Simulation summary

compound & case & theory & remark & minimum Ru–H bond length [angstrom] & d_max(Ru–H) [angstrom] & minimum Ru–Ru bond length [angstrom] & maximum bond distance r_max(Ru–Ru) [angstrom] & interatomic distance of the Ru-C bond (substrate to adsorbate) [angstrom] \\
\hline
H/Ru(0001) (1 ML, fcc hollow) & surface Ru atom (bonded to 2 H and 9 Ru, and to C of the adsorbate; 0.1 Å above the adsorbate-free surface's top heavy atom) beside reacted C2H2 (turned into C2H3 (with H from the slab, on Ru)), areal coverage of 0.99 per square nanometer & r2SCAN+rVV10 & other products may be lower & 1.82 & 1.83 & 2.66 & 2.75 & 2.01 \\